Li2GeO3 [No. 36] (+1% biaxial strain in the (010) plane) was studied in PBE+D3(BJ) (remark: doubtful), where its direction-averaged hole mass mh (harmonic mean) equals 3.117 m0.
ordered Ga0.5Al1.5O3 [No. 146] (+1.8% shear strain between [11-20] and [0001]) was studied in GGA-PBE (remark: doubtful), where its direction-averaged hole mass mh (harmonic mean) equals 1.757 m0.
HfSnGe2O8 [No. 35] was studied in mBJ, where its direction-averaged hole mass mh (harmonic mean) equals 2.086 m0.
Within GGA-PBE, ZrSi6C7 [No. 119] is found to have a direction-averaged hole mass mh (harmonic mean) of 0.639 m0.